Simulation summary

1. ZrGe (Pnma): r²SCAN+rVV10, for the best-conducting or the mean polarisation (remark: above a zero of ε1 at 0.33 eV that is too damped to count) first plasmon energy E$_{p}$ (best-conducting or mean polarisation) 17.72 eV